Simulation summary

1. amorphous oxide of Ga and Zn in the atomic ratio 2:1, Ga atom (neighbours O at 1.83, 1.85, 1.87 and 1.87 Å; nearest metal Ga at 2.88 Å), defect-free, quenched sample 4: LAK ΔSCF on r2SCAN geometries (remark: not checked against measurements; a learned potential made the glass) core-level Ga 2p binding-energy shift (relative to its element's mean in the defect-free film) 0.31 eV